Computed values

NiCeLa2O6 in P4/mmm, no. 123 by PBE -> calculated density 6.70 g/cc, energy relative to competing phases 49 meV per atom, cohesive energy Ec 6.49 eV atom⁻¹, electronic DOS g(EF) 0.26 per eV per atom
Ta4Te in P4/nmm, no. 129 by PBE -> calculated density 13.55 g/cc, cohesive energy Ec 7.12 eV atom⁻¹, electronic DOS g(EF) 0.73 per eV per atom
HoAu3 in Pmma by PBE -> calculated density 15.68 g/cc, energy relative to competing phases 25 meV per atom, electronic DOS g(EF) 0.38 per eV per atom
CrH in P63/mmc, no. 194 by r2SCAN -> calculated density 5.66 g/cc, energy relative to competing phases 46 meV per atom, cohesive energy Ec 2.87 eV atom⁻¹, electronic DOS g(EF) 0.33 per eV per atom
Au by r2SCAN -> calculated density 18.65 g/cc, energy relative to competing phases 2 meV per atom, cohesive energy Ec 3.42 eV atom⁻¹, electronic DOS g(EF) 0.27 per eV per atom [expt.: density = 19.3 g/cm³ (fc cubic, 293 K), cohesive energy = 3.81 eV per atom (fcc)]
RhCo3Sr4O12 in P1, no. 1 by r²SCAN+U -> calculated density 5.72 g/cc, energy relative to competing phases 13 meV per atom
rhombohedral TiBaO3 by r²SCAN+rVV10 -> calculated density 6.03 g/cc, energy relative to competing phases -49 meV per atom, cohesive energy Ec 6.63 eV atom⁻¹ [expt.: TiBaO3 (tetragonal, P4mm): density = 6.02 g/cm³ (calculated from crystal structure)]
InPd in P213, no. 198 by r2SCAN -> calculated density 10.28 g/cc, energy relative to competing phases 0 meV per atom, cohesive energy Ec 3.82 eV atom⁻¹, electronic DOS g(EF) 0.32 per eV per atom
Ca3PN in Pnma, no. 62 by r2SCAN -> calculated density 2.63 g/cc, energy relative to competing phases -104 meV per atom, cohesive energy Ec 4.13 eV atom⁻¹
ZnV2O4 in Fd-3m by r2SCAN -> calculated density 5.25 g/cc, cohesive energy Ec 5.56 eV atom⁻¹ [expt.: density = 5.16 g/cm³ (spinel, X-ray density)]
Ti2O3 in Immm by r2SCAN -> calculated density 4.54 g/cc, energy relative to competing phases -18 meV per atom, cohesive energy Ec 6.74 eV atom⁻¹, electronic DOS g(EF) 0.49 per eV per atom [expt.: Ti2O3 (R-3c): cohesive energy = 6.666 eV per atom; Ti2O3 (hexagonal, R-3c): density = 4.6 g/cm³ (theoretical density)]
Al3Zr2Hf2 in P6/mmm, no. 191 by r2SCAN -> calculated density 7.61 g/cc, energy relative to competing phases -11 meV per atom, cohesive energy Ec 5.47 eV atom⁻¹, electronic DOS g(EF) 0.37 per eV per atom
ReTaSi in Ima2, no. 46 by PBE -> calculated density 14.47 g/cc, energy relative to competing phases -33 meV per atom, cohesive energy Ec 7.34 eV atom⁻¹, electronic DOS g(EF) 0.34 per eV per atom
Pt4CaKSi2 in P4/mmm, no. 123 by r2SCAN -> calculated density 8.49 g/cc, cohesive energy Ec 5.03 eV atom⁻¹, electronic DOS g(EF) 0.22 per eV per atom
Sc6IrTe2 in P-62m by r2SCAN -> calculated density 5.98 g/cc, energy relative to competing phases 8 meV per atom, cohesive energy Ec 4.89 eV atom⁻¹, electronic DOS g(EF) 0.93 per eV per atom
MnMgBi2O6 in R3, no. 146 by r²SCAN+U -> calculated density 8.24 g/cc, energy relative to competing phases 11 meV per atom